Computed values

crystal & system & functional & remark & result \\
\hline
amorphous SiO2 with 4.1 OH per nm² & band of the skeletal bend at N bonded to two C and Hf (mixed with the skeletal bend at Hf bonded to N and four O; one mode per cell) at the reacting site after the step O-H* + (O)2Hf(NEtMe)2* → (O)3Hf(NEtMe)* + HNEtMe (earlier: Hf(NEtMe)4 binds at O-H and loses NEtMe as HNEtMe, then the grafted group loses NEtMe as HNEtMe to another O-H), 1.5 nm² cell & rev-vdW-DF2 & not checked against measurements; one small patch, and a learned potential made the glass; the product may have lower forms & infrared intensity (per cell, field normal to the surface) 1.1 km/mol \\
β-Si3N4(0001) with NH2 and NH coverages of 6.0 and 6.0 nm⁻² & band of the rock of NH2 bonded to Si (2 modes per cell) at the reacting site before the step N-H* + SiMe3Cl → N-SiMe2Cl* + CH4, 1.5 nm² cell & HSE06-D3(BJ) & not checked against measurements; less sure, as it couples to atoms that were held & infrared intensity (per cell, field normal to the surface) 9.3 km/mol \\
clean Ru(0001) surface & band of the symmetric N-C stretch of CH3 bonded to N (one mode per cell) at the reacting site before the step NMe2* → NMe* + CH3* (earlier: NMe2 is adsorbed alone), 1.0 nm² cell & rev-vdW-DF2 & not checked against measurements & infrared intensity (per cell, field normal to the surface) 5.1 km/mol \\
Ir(111) with 0.25 ML of O in fcc hollows, (2×2) & band of the symmetric Pt-C stretch of CH3 bonded to Pt (one mode per cell) at the reacting site after the step Pt(MeCp)Me3 → C9H15Pt* + H* (Pt(MeCp)Me3 dissociates at a C-H bond of the ring's methyl), 1.0 nm² cell & r2SCAN+rVV10 & not checked against measurements; the product may have lower forms & infrared intensity (per cell, field normal to the surface) 4.9 km/mol \\
hydroxylated α-Al2O3(0001) slab bearing 15.3 bridging OH per square nanometer of surface & band of the O-H stretch of hydrogen-bonded OH bonded to two Al and Ru (the higher in wavenumber of 2 such; one mode per cell) at the reacting site after the step O-H* + RuCp2 → O-Ru(C5H5)* + CpH, 1.4 nm² cell & DFT (PBEsol) & not checked against measurements; the product may have lower forms; rough, from few k-points & infrared intensity (per cell, summed over both in-plane directions) 690 km/mol \\
Si(001)-2×1 without spectator adsorbates & band of the bend of CH bonded to three Si (2 modes per cell) at the reacting site before the step Cl* + H* → HCl(g) (at neighbouring atoms of two dimers in one row (Si-Cl and C-H)), 2.4 nm² cell & DFT (PBEsol) & not checked against measurements & infrared intensity (per cell, field normal to the surface) 0.2 km/mol \\
hydroxylated monoclinic HfO2(-111), with 2.3 terminal OH and 2.3 bridging OH per nm² & band of the antisymmetric Hf-O stretch of O bonded to two Hf (one mode per cell) at the reacting site before the step (O)2HfCl2* + H2O → (O)2HfCl(OH)* + HCl (earlier: HfCl4 binds at O-H and loses Cl as HCl, then the grafted group loses Cl as HCl to another O-H), 1.3 nm² cell & r2SCAN+rVV10 & not checked against measurements & infrared intensity (per cell, field normal to the surface) 130 km/mol \\
a-InGaZnO4 (6.9 OH/nm²) & band of the symmetric Si-Cl stretch of Cl bonded to Si (mixed with the skeletal bend at Si bonded to two Cl, O and Si; the 3rd highest in wavenumber of 3 such; one mode per cell) at the reacting site before the step O-H* + O-Si(SiCl3)Cl2* → (O)2Si(SiCl3)Cl* + HCl (earlier: Si2Cl6 binds at O-H and loses Cl as HCl; SiCl3 = trichlorosilyl), 1.2 nm² cell & r2SCAN+rVV10 & not checked against measurements; one small patch, and a learned potential made the glass & infrared intensity (per cell, field normal to the surface) 14 km/mol \\
clean Mo(110) surface & band of the antisymmetric deformation of CH3 bonded to three Mo (2 modes per cell) at the reacting site before the step Me* + H* → CH4 (earlier: CH4 dissociates at a bond to H), 1.1 nm² cell & DFT (PBEsol) & not checked against measurements & infrared intensity (per cell, field normal to the surface) 17 km/mol \\